First-principles data

Compound  Space group  Theory  Atomic volume [A^3/atom]
tetragonal WAgCu  No. 107  r²SCAN  14.7